stibnite Sb2S3 in Pnma, interstitial N, in the growth that favours it most, with chemical potentials relative to the elements of -1.03 eV for N
functional: r2SCAN+rVV10 with HSE06 band edges
remark: a lower state may be missing; not checked against measurements
formation energy with Fermi level at valence band top (charge +4): 1.05 eV
formation energy with Fermi level at valence band top (charge +3): 1.48 eV
formation energy with Fermi level at valence band top (charge +2): 2.19 eV
formation energy with Fermi level at valence band top (charge +1): 2.63 eV
formation energy with Fermi level at valence band top (charge 0): 3.16 eV
formation energy with Fermi level at valence band top (charge -1): 3.72 eV